Computed values

DFT-PBEsol run on CaMn2NbO6 (P1) finished: vt (polycrystal) = 3.284 km s⁻¹, elastic-constant Debye temperature TD = 484.9 K
PET-MAD-S 1.6 (machine-learned potential) run on Au4Sn2BiSb (Cccm) finished: vt (polycrystal) = 0.973 km s⁻¹, elastic-constant Debye temperature TD = 114.7 K
PET-OMat-S (machine-learned potential) run on Ti6RuTeSe (P-62m) finished: vt (polycrystal) = 2.752 km s⁻¹, elastic-constant Debye temperature TD = 355.9 K
DFT-PBEsol run on LaCu2O4 (I41/a) finished: vt (polycrystal) = 2.601 km s⁻¹, elastic-constant Debye temperature TD = 383.2 K
DFT-PBEsol run on Cr4Mg2CAs (P-3m1) finished: vt (polycrystal) = 3.922 km s⁻¹, elastic-constant Debye temperature TD = 549.7 K
PET-MAD-S 1.6 (machine-learned potential) run on Hf6GeAs2 (P3) finished: vt (polycrystal) = 2.267 km s⁻¹, elastic-constant Debye temperature TD = 281.4 K